Ag₅Mg (F-43m, No. 216)
functional: HISS
minimum optical phonon frequency ω_min at the Γ point (imaginary modes negative): -32.41 1/cm

HfCo2Ga (Fm-3m)
functional: SOGGA
minimum optical phonon frequency ω_min at the Γ point (imaginary modes negative): 195.9 1/cm

Al₄GaInP₂As₄ (Cm, No. 8)
functional: r²SCAN
minimum optical phonon frequency ω_min at the Γ point (imaginary modes negative): 70.32 1/cm

CrHfC (P3m1, No. 156)
functional: GGA-PBEsol
minimum optical phonon frequency ω_min at the Γ point (imaginary modes negative): 165.4 1/cm

ScCdNi4 (F-43m), +2% uniaxial strain along [001], other dimensions held
functional: GGA-PBEsol
minimum optical phonon frequency ω_min at the Γ point (imaginary modes negative): 127.6 1/cm

zinc-blende magnesium telluride, ε_[110] = +2%, uniaxial
functional: GGA-PBEsol
minimum optical phonon frequency ω_min at the Γ point (imaginary modes negative): 233.9 1/cm
lattice thermal conductivity at 300 K, averaged over x, y and z: 11.48 W/(m·K)
orientation-averaged phonon thermal conductivity at 300 K for isotopically pure material: 11.85 W/(m·K)

cadmium germanium diphosphide chalcopyrite, -1% (110) biaxial strain
functional: GGA-PBEsol
minimum optical phonon frequency ω_min at the Γ point (imaginary modes negative): 58.46 1/cm

Cu₂MgSe₂ (P-3m1, No. 164)
functional: DFT-LDA
minimum optical phonon frequency ω_min at the Γ point (imaginary modes negative): 91.85 1/cm

TiScP₂ (P4/mmm, No. 123)
functional: SevenNet-0 (machine-learned potential)
minimum optical phonon frequency ω_min at the Γ point (imaginary modes negative): 77.21 1/cm

In₂Sc₂S (R-3m, No. 166), ε_[11-20] = -0.5%, uniaxial
functional: GGA-PBEsol
minimum optical phonon frequency ω_min at the Γ point (imaginary modes negative): 47.60 1/cm

Pt₂MnSc (I4/mmm, No. 139)
functional: HSE
minimum optical phonon frequency ω_min at the Γ point (imaginary modes negative): 102.0 1/cm

calcium hafnium oxide (CaHfO₃) (Cmcm, No. 63)
functional: r²SCAN
minimum optical phonon frequency ω_min at the Γ point (imaginary modes negative): 59.86 1/cm